Pb₂HfTiO₆ (I4mm)
functional: r²SCAN+rVV10
E_f: -2.69 eV atom⁻¹

CuCrSnSe₄ (Imma)
functional: DFT (r2SCAN)
E_f: -0.58 eV atom⁻¹

Y₂Cu₃As₄ (I4/mmm)
functional: r²SCAN+rVV10
E_f: -0.52 eV atom⁻¹

FePd₇Be₈ (Pm3̄m)
functional: DFT (r2SCAN)
E_f: -0.50 eV atom⁻¹

Ni₃In₂Pb₅ (I4/mmm), spin-paired calculation
functional: r²SCAN+rVV10
E_f: 0.09 eV atom⁻¹

alpha-nitrogen tetroxide, spin-paired calculation
functional: r²SCAN+rVV10
E_f: -0.23 eV atom⁻¹

InGa₂AlO₆ (C2)
functional: DFT (r2SCAN)
E_f: -2.31 eV atom⁻¹

AlNbO₄ (aluminium niobate) (P2/c)
functional: DFT (r2SCAN)
E_f: -3.08 eV atom⁻¹

MnO (manganese monoxide) (F4̄3m)
functional: r²SCAN+U
E_f: -1.97 eV atom⁻¹
measured: MnO (rock-salt, Fm-3m): formation enthalpy -1.994 eV/atom (298 K)

Mg₆ReO₈ (Fm3̄m)
functional: DFT (r2SCAN)
E_f: -2.63 eV atom⁻¹

Li2Mn3GeO6 (P-31m)
functional: r²SCAN+U
E_f: -1.98 eV atom⁻¹

Sr2CaPbO (P4/mmm)
functional: DFT (r2SCAN)
E_f: -1.68 eV atom⁻¹

MnFeGa2 (P4/mmm)
functional: DFT (r2SCAN)
E_f: -0.18 eV atom⁻¹

GeIrO3 (Pm)
functional: DFT (r2SCAN)
E_f: -1.29 eV atom⁻¹

RuAl₂Sn₄ (C2)
functional: DFT (r2SCAN)
E_f: -0.28 eV atom⁻¹

Ta2Mn3Cu (P63/mmc)
functional: DFT (r2SCAN)
E_f: -0.03 eV atom⁻¹